Computed values

| crystal | symmetry | system | functional | remark | enthalpy of formation [eV per atom] | observed |
|---|---|---|---|---|---|---|
| ordered Cd₀.₆₂₅Zn₀.₃₇₅S₀.₈₇₅Se₀.₁₂₅ | P3m1 | - | PET-OMat-S (machine-learned potential) | - | -0.67 | - |
| Ga₅AlAs₆ | Cm | - | DFT-PBE | - | -0.36 | - |
| Y3Fe8Ga3Sn | P63mc | - | DFT-PBE | - | -0.28 | - |
| VSSe | P3̄m1 | - | DFT (LDA) | doubtful: it includes the strain energy of another functional's geometry | -0.89 | - |
| MgCuGaAl₃O₈ | R3m | - | DFT-PBE | doubtful: it includes the strain energy of another functional's geometry | -2.47 | - |
| ordered Sn₀.₅Si₀.₅C | Pmm2 | - | DFT-PBEsol | - | 0.70 | - |
| ordered MoTiS₃.₅Se₀.₅ | P3m1 | - | DFT-PBE | doubtful: it includes the strain energy of another functional's geometry | -0.99 | - |
| Sr2SnNbO6 | P4/mmm | - | r2SCAN+rVV10 | - | -2.81 | - |
| VMnB₄ | Pmmm | - | PET-OMat-S (machine-learned potential) | - | -0.50 | - |
| ordered Sr₀.₅Ca₀.₅ZrO₃ | Imm2 | - | DFT-r2SCAN | - | -3.62 | - |
| LaYB₄C₄ | P4/m | - | MACE-MPA-0 (machine-learned potential) | - | -0.48 | - |
| CoNiB₂ | P4/mmm | - | PET-OMat-S (machine-learned potential) | - | 0.01 | - |
| Y₂ScBN₄ | I4/mmm | - | DFT-PBE | - | -0.63 | - |
| Ga₂ScAlO₆ | P4/mmm | - | DFT-PBE | - | -1.48 | - |
| GaBAsSb | R3m | - | PET-OMat-S (machine-learned potential) | doubtful: it includes the strain energy of another functional's geometry | 0.23 | - |
| K₂AuF₄ | C2/m | initial space group P2/c | SevenNet-0 (machine-learned potential) | - | -1.95 | - |
| Sn₂WTeS₈ | Pmm2 | - | DFT-r2SCAN | doubtful: it includes the strain energy of another functional's geometry | -0.08 | - |
| ScGe₂SbTe₅ | P3m1 | - | DFT-r2SCAN | doubtful: it includes the strain energy of another functional's geometry | -0.43 | - |
| TaNbC | P3m1 | - | DFT-PBE | - | -0.60 | - |
| Pt₂NCl | P4₂ | - | SevenNet-l3i5 (machine-learned potential) | - | 0.37 | - |
| Hf3TiN4 | Pm-3m | - | DFT (LDA) | doubtful: it includes the strain energy of another functional's geometry | -2.38 | - |
| AgGa₄ | Ccce | - | DFT-PBEsol | - | 0.00 | - |
| LuSc₃Mn₄Si₄ | Pm | - | DFT-PBE | - | -0.59 | - |
| zinc silicate (Zn₂SiO₄) | I4/mmm | - | SevenNet-l3i5 (machine-learned potential) | - | -1.59 | Zn2SiO4 (willemite, R-3): formation enthalpy -1584 kJ/mol (298 K) |
| HfWZr₂S₈ | C2/m | - | DFT-PBE | - | -1.24 | - |
| CdCu₄O₅ | I4̄m2 | - | DFT-r2SCAN | - | -0.65 | - |
| ordered NbAs₀.₅P₀.₅ | P6̄m2 | - | DFT-PBE | doubtful: it includes the strain energy of another functional's geometry | -0.86 | - |
| VReS₄ | P3̄m1 | - | DFT (LDA) | doubtful: it includes the strain energy of another functional's geometry | -0.78 | - |
| Ba₂GdBiO₆ | Fm3̄m | - | PBE+U | - | -2.80 | - |
| ordered Ga₀.₅Al₀.₅P | P4̄m2 | - | DFT (LDA) | - | -0.50 | - |
| ZrTi2SSe5 | P3m1 | - | SevenNet-l3i5 (machine-learned potential) | doubtful: it includes the strain energy of another functional's geometry | -1.19 | - |
| TiHfMoSi₆ | P2 | - | DFT (LDA) | doubtful: it includes the strain energy of another functional's geometry | -0.59 | - |